First-principles data

| formula | symmetry | system | method | result |
|---|---|---|---|---|
| GaMoO2 | No. 2 | - | DFT (r2SCAN) | heat of formation -1.63 eV/atom |
| BaAuAs | No. 194 | - | HSEsol | calculated energy gap 0.00 eV |
| CoSnNbO6 | No. 30 | spin polarization neglected | r2SCAN+U+rVV10 | heat of formation -2.06 eV/atom |
| ThTe2 | No. 71 | - | HSE06 with spin-orbit coupling | decrease in the HSE06 bandgap on including SOC 0.00 eV |
| Mn2AlGe | No. 139 | - | DFT (r2SCAN) | largest site-resolved magnetic moment 3.23 Bohr magnetons; volume magnetization μ0M 0.00 T; magnitude of the spin polarization at the Fermi level 0.00 %; FM stabilisation energy against the most favourable competing order -110 meV per magnetic atom |
| Li2Ni3O5 | C2/m | - | r2SCAN+U | modulus of elasticity in shear 87 GPa; Young's modulus 219 GPa |
| Ni3IrO5 | P21/c | - | r2SCAN+U | largest site-resolved magnetic moment 1.66 Bohr magnetons; volume magnetization μ0M 0.00 T; magnitude of the spin polarization at the Fermi level 0.00 %; FM stabilisation energy against the most favourable competing order -95 meV per magnetic atom |
| Ti2VRu6Ge3 | No. 139 | - | DFT (PBEsol) | volume per atom 13.4 Å^3/atom |